Computed values

We ran DFT-PBEsol on PtNi₂PdFe [No. 1] and found that its E_form is -0.08 eV/atom.
We ran DFT (LDA) on the (101̄0) Zn₂AgAu₂Ca surface [No. 164] (slab thickness = 7.7 Å) (remark: doubtful: it includes the strain energy of another functional's geometry) and found that its surface energy per unit area is 1.70 J m-2.
We ran PET-OMat-S (machine-learned potential) on La5Ag4 [C2/m] and found that its cell volume per atom is 30.3 Å³ per atom.
We ran r2SCAN+D3(BJ) on a Sr-on-Ti substitution (Sr_{Ti}) (12-fold site) in Ti₅Se₄ [No. 87] (1 of 15 replaced) and found that its substitution energy is 3.88 eV.
When Al₁₉In₄GeAs₄Sb₂₀ [No. 156] is calculated with hybrid DFT (HSE06) (remark: doubtful), the highest spin magnetic moment among all atomic sites is 0.000 μ_B.
When a Li-on-Nb substitution (Li_{Nb}) in A15 Nb₃Te (16.7% Li substitution) is calculated with revTPSS, the density of electronic states g(E) within roughly 0.4 eV on either side of the Fermi level is 0.684 states/eV per atom.
We ran PET-OMAD-S (machine-learned potential) on the (110) AlIrTiMg surface [No. 216] (slab thickness = 8.8 Å) and found that its surface energy per unit area is 1.57 J m-2.
When P substituting for S (4-fold site) in Sc3S4 [P-1] (1 in 16) is calculated with r2SCAN+D3(BJ)-ATM, the density of electronic states g(E) within roughly 0.4 eV on either side of the Fermi level is 0.261 states/eV per atom.
When the (110) surface of lautite (CuAsS) (slab thickness = 5.3 Å) is calculated with DFT (r2SCAN), the valence band maximum below the vacuum level is 5.46 eV.
We ran DFT (r2SCAN) on the (010) surface of HfTi2SiO8 [Imm2] (9.7 Å film) and found that its valence band maximum below the vacuum level is 7.19 eV.
When the (101) Al₈Ag surface [No. 139] (slab thickness = 10.9 Å) is calculated with DFT (r2SCAN), the electron work function is 4.28 eV.
When the (11-20) surface of FrZnAs [P-6m2] (6.4 Å film) is calculated with hybrid DFT (HSE06), the computed bandgap is 1.47 eV.
When the (110) Al₂AgV surface [No. 123] (slab thickness = 7.8 Å) is calculated with HSE12s, the electron work function is 4.39 eV.
When BiSbV2O8 [Pnc2] is calculated with MACE-MPA-0 (machine-learned potential) (remark: doubtful: the cell and its end members may not have kept one structure), the ΔE_mix vs. Pbcn BiVO₄ and Pbcn SbVO₄ is -7.114 meV/atom.
We ran BEEF-vdW on a Si-on-P substitution (Si_{P}) (site 2 of 2) in P₂WO₈ [No. 12] (1 of 8 replaced) and found that its net spin magnetization integrated over the cell is 1 μ_B and its highest spin magnetic moment among all atomic sites is 0.419 μ_B.
When U₂S₃OCl₄ [No. 160] is calculated with MACE-MPA-0+D3(BJ) (machine-learned potential), the cell volume per atom is 25.4 Å³ per atom.
When the (112̄0) HCoOCl surface [No. 186] (slab thickness = 4.9 Å) is calculated with r2SCAN+rVV10, the highest spin magnetic moment among all atomic sites is 2.540 μ_B.
We ran DFT-PBEsol on iron tetraboride [No. 194] and found that its density of electronic states g(E) within roughly 0.2 eV on either side of the Fermi level is 0.352 states/eV per atom, its spin polarization P close to the Fermi level is 0.08 % and its highest spin magnetic moment among all atomic sites is 0.442 μ_B.
We ran PET-MAD-S 1.6 (machine-learned potential) on YPtGa4 [Cmcm] and found that its lowest optical phonon frequency at Γ (imaginary shown as negative) is 54.71 1/cm.
We ran PET-MAD-S 1.6 (machine-learned potential) on AuScCaTe₃ [No. 11] (remark: without LO-TO splitting) and found that its highest-frequency Γ mode without LO–TO splitting is 233 1/cm.
When Ga₂PtRu [No. 123] is calculated with DFT (LDA), the density of electronic states g(E) within roughly 0.4 eV on either side of the Fermi level is 0.317 states/eV per atom.
When a free-standing 2D crystal of Sn₂GeSe₆ [No. 12] (1-layer-thick film) is calculated with r2SCAN+D3(BJ), the E_form is -0.26 eV/atom.
When a neutral Pd vacancy (V_{Pd}) in PdKRbBr₄ [No. 47] (28-atom supercell) is calculated with DFT-PBEsol, the net spin magnetization integrated over the cell is 2 μ_B and the highest spin magnetic moment among all atomic sites is 0.410 μ_B.
We ran r2SCAN+D3(BJ) on an I-on-Se substitution (I_{Se}) (site 2 of 2) in GaY₈Se₄S₃ [No. 166] (25% I substitution) and found that its density of electronic states g(E) within roughly 0.4 eV on either side of the Fermi level is 0.327 states/eV per atom.
We ran DFT (r2SCAN) on the (110) Al₅Co₄Nb surface [No. 123] (slab thickness = 6.0 Å) and found that its electron work function is 4.68 eV.
When the neutral H interstitial (Hᵢ) in Zn₂CdO₃ [No. 9] (36-atom supercell) is calculated with DFT (r2SCAN), the computed largest eigenvalue gap in the neighborhood of the Fermi level is 0.501 eV and the computed electronic gap between occupied and empty levels is 0.000 eV.
We ran DFT (LDA) on Fe₃Zr₂Si [No. 194] and found that its density of electronic states g(E) within roughly 0.4 eV on either side of the Fermi level is 0.795 states/eV per atom, its spin polarization P close to the Fermi level is -17.42 % and its highest spin magnetic moment among all atomic sites is 1.421 μ_B.
When Zr₅HfC₂P₂ [No. 38] is calculated with DFT (r2SCAN), the density of electronic states g(E) within roughly 0.4 eV on either side of the Fermi level is 0.412 states/eV per atom and the ΔE_mix vs. Cmcm Zr₃CP and Cmcm Hf₃CP is -5.583 meV/atom.
We ran HSEsol on Bi₄Y₃Ca [No. 13] and found that its computed bandgap is 0.00 eV.
We ran SOGGA on AlYMg [No. 194] and found that its cell volume per atom is 22.2 Å³ per atom.
When the (100) surface of LaPtRhGe2 [P4/nmm] (8.5 Å film) is calculated with DFT (r2SCAN), the surface energy per unit area is 1.32 J m-2.
When iridium monoboride [No. 63] is calculated with DFT (r2SCAN), the cell length a is 3.985 Å, the length of lattice vector b is 5.856 Å and the c is 3.941 Å.